{"formula": "pre-reaction complex of the gas-phase ligand exchange ZnCl2 + SiH(CH3)3 → ZnHCl + SiCl(CH3)3", "case": "singlet", "xc": "ωB97M-V//ωB97X-D3(BJ)", "remark": "not checked against measurements", "enthalpy change from the free reactants at 298 K [kJ/mol]": -32.9}
{"formula": "the reactant complex of the gas-phase ligand exchange SnCl2 + SiH3N(CH3)2 → Sn(N(CH3)2)Cl + SiH3Cl", "case": "singlet", "xc": "ωB97M-V//ωB97X-D3(BJ)", "remark": "not checked against measurements", "enthalpy change from the free reactants at 298 K [kJ/mol]": -86.7}
{"formula": "pre-reactive complex for the protonolysis reaction MoOCl3F + HF → MoOCl2F2 + HCl in the gas phase", "case": "singlet", "xc": "ωB97M-V//ωB97X-D3(BJ)", "remark": "not checked against measurements", "enthalpy change from the free reactants at 298 K [kJ/mol]": -29.2}
{"formula": "pre-reaction complex of the gas-phase insertion MoCl5 + GeH2 → Mo(GeH2Cl)Cl4", "case": "doublet", "xc": "r2SCAN-D4//ωB97X-D3(BJ)", "remark": "not checked against measurements", "enthalpy change from the free reactants at 298 K [kJ/mol]": -125.2}